- ZrO$_{2}$ (space group #14), diffusion of the S$_{O}$-Vac$_{O}$ complex, monoclinic, neutral: r2SCAN meta-GGA (remark: In HSE06, in the smaller cell, the end of a hop relaxed to below the form that HSE06's barrier counts from, so that barrier may be too low by about 0.1 eV) migration barrier along [0 1 0] 2.50 eV, upper bound on the migration barrier in the (1 0 0) plane 2.56 eV, upper bound for the barrier height of long-range 3-D migration 2.88 eV
- LiTaO3 (space group R3c), Ni migration by the interstitial mechanism, rhombohedral, charge +2, unpaired electrons: 2: r2SCAN meta-GGA energy barrier for migration within the (0 0 1) plane 1.92 eV, upper bound for the barrier height of long-range 3-D migration 2.09 eV
- BN, interstitial Mg diffusion, hexagonal, +2 charge state: HSE06 hybrid DFT (remark: this method missed its lab check) (0 0 1) in-plane migration barrier 0.85 eV
- InP, diffusion of the N$_{P}$-Vac$_{P}$ complex, -1 charge state: HSE06 hybrid DFT barrier to long-range migration in three dimensions 2.02 eV, maximum saddle-point energy of jumps in which the solute moves 2.02 eV
- InAs, interstitial In diffusion, ion charge: 3, path: the easiest: r2SCAN+rVV10 on a learned potential's paths migration energy 0.79 eV
- Ge, As migration by the interstitial mechanism, diamond-cubic, charge +1: RPA+ on r2SCAN's orbitals E$_{mig}$ for diffusion in three dimensions 0.18 eV
- AlN, diffusion of the C$_{N}$-Vac$_{N}$ complex, neutral: RPA+ on r2SCAN's orbitals (remark: this method missed its lab check) (0 0 1) in-plane migration barrier 5.08 eV
- HfSiO$_{4}$, interstitial Fe diffusion, zircon-type, neutral, unpaired electrons: 2: r2SCAN meta-GGA (remark: this method missed its lab check) migration barrier along [0 0 1] 0.43 eV
- GaN, diffusion of the Sc$_{Ga}$-Vac$_{Ga}$ complex, -3 charge state: r2SCAN meta-GGA (remark: this method missed its lab check) (0 0 1) in-plane migration barrier 2.25 eV
- Y$_{3}$Al$_{5}$O$_{12}$, interstitial B diffusion, garnet, +3 charge state: HSE06 hybrid DFT (remark: this method missed its lab check) E$_{mig}$ for diffusion in three dimensions 1.24 eV
- AlAs, diffusion of the Zn$_{Al}$-Vac$_{Al}$ complex, -4 charge state: RPA+ on HSE06's orbitals (remark: The guest and the vacancy have formal charges of one sign, so they may repel, and be kept together only by the definition; this method missed its lab check) E$_{mig}$ for diffusion in three dimensions 1.78 eV
- SrTiO3 (space group I4/mcm), Mg migration by the interstitial mechanism, tetragonal, charge +2: r2SCAN meta-GGA barrier to long-range migration in three dimensions 0.55 eV
- MoS$_{2}$ (space group #194), interstitial C diffusion, bulk 2H, neutral: r2SCAN meta-GGA energy barrier for migration within the (0 0 1) plane 2.16 eV, upper bound for the barrier height of long-range 3-D migration 2.71 eV
- Na$_{2}$MgAlF$_{7}$ (space group #74), F vacancy hopping, ion charge: -1, path: the easiest: HSE06 on a learned potential's paths migration energy 0.40 eV
- Al$_{2}$O$_{3}$, diffusion of the N$_{O}$-Vac$_{O}$ complex, θ-phase, +1 charge state: CCSD(T) embedded in RPA+ (remark: r2SCAN's value in the smaller cell, where this and the later corrections are taken, differs from the larger cell's by 0.28 eV; this method missed its lab check) migration barrier along [0 1 0] 3.01 eV
- Ga2O3, Y migration by the vacancy mechanism, β-phase, on Ga's site, paired with a vacancy of Ga, charge -3: RPA+ on r2SCAN's orbitals (remark: r2SCAN's barrier changed by +0.34 eV from the smaller supercell to the larger, so it may not be converged in the cell's size; In r2SCAN a form with the empty site further from the guest, or the host further rearranged, lies up to 0.2 eV below the lowest compact form; this method missed its lab check) migration barrier along [0 1 0] 1.84 eV
- In2O3 (space group Ia-3), S migration by the vacancy mechanism, bixbyite, on O's site, paired with a vacancy of O, charge +2: r2SCAN meta-GGA barrier to long-range migration in three dimensions 2.41 eV, maximum saddle-point energy of jumps in which the solute moves 2.29 eV
- Cu3Au-type MnNi$_{3}$, Ni vacancy hopping, path: the easiest: r2SCAN on a learned potential's paths migration energy 1.22 eV
- ZnO, O vacancy hopping, +2 charge state: HSE06 hybrid DFT (remark: not checked against measurements) migration barrier for the shortest hop (3.21 Å) 1.61 eV
- GeO$_{2}$ (space group #152), interstitial Zn diffusion, α-quartz, +2 charge state: HSE06 hybrid DFT migration barrier along [0 0 1] 0.21 eV
- TiO2, Cu migration by the interstitial mechanism, anatase, charge +1: r2SCAN meta-GGA (remark: this method missed its lab check) E$_{mig}$ for diffusion in three dimensions 0.57 eV
- RbCl, Rb vacancy hopping, rock-salt, -1 charge state: RPA+ on r2SCAN's orbitals migration barrier for the shortest hop (4.68 Å) 0.69 eV
- ZnTe, interstitial N diffusion, neutral, unpaired electrons: 1: CCSD(T) embedded in RPA+ (remark: The search reached its limit of time before it had tried every likely hop, so a lower path is likelier than usual; The region's orbitals weren't clearly set apart from the rest in both structures, so the two regions may not be alike; this method missed its lab check) E$_{mig}$ for diffusion in three dimensions 0.83 eV
- GaSb, interstitial Ag diffusion, +1 charge state: RPA+ on HSE06's orbitals E$_{mig}$ for diffusion in three dimensions 0.25 eV
- Sc$_{2}$O$_{3}$, O vacancy hopping, bixbyite, +2 charge state: CCSD(T) embedded in RPA+ (remark: not checked against measurements) activation barrier for one jump of 2.84 Å (third-shortest jump length) 0.64 eV
- SnO$_{2}$, Sn vacancy hopping, rutile, -4 charge state: RPA+ on r2SCAN's orbitals (remark: In 72 sites r2SCAN's value is 2.70 eV, so it may not be converged with the cell's size; not checked against measurements) migration barrier for the shortest hop (3.20 Å) 2.44 eV
- La$_{2}$O$_{3}$ (space group #164), interstitial Hf diffusion, hexagonal, +4 charge state: HSE06 hybrid DFT energy barrier for migration within the (0 0 1) plane 1.43 eV
- C (space group #227), diffusion of the N$_{C}$-Vac$_{C}$ complex, diamond-cubic, -1 charge state, unpaired electrons: 2: HSE06 hybrid DFT (remark: If the spin changes on the way, to 0 unpaired electrons, the barrier in r2SCAN could be as low as 5.76 eV; If the spin changes on the way, to 0 unpaired electrons, the barrier in HSE06 could be as low as 6.05 eV, or lower if opposite spins part) barrier to long-range migration in three dimensions 6.75 eV, maximum saddle-point energy of jumps in which the solute moves 5.16 eV
- ZnS, interstitial Ge diffusion, zinc-blende, neutral: HSE06 hybrid DFT (remark: this method missed its lab check) E$_{mig}$ for diffusion in three dimensions 0.69 eV
- SiC, diffusion of the S$_{Si}$-Vac$_{Si}$ complex, 4H, -2 charge state: r2SCAN meta-GGA (remark: this method missed its lab check) (0 0 1) in-plane migration barrier 4.53 eV
- CuV2O6 (space group P-1), Cu migration by the vacancy mechanism, charge: 2, path: the easiest: HSE06 on a learned potential's paths migration energy 0.87 eV
- GaAl7N8 (space group Cm), N migration by the vacancy mechanism, charge: -3, path: the easiest: HSE06 on a learned potential's paths migration energy 2.99 eV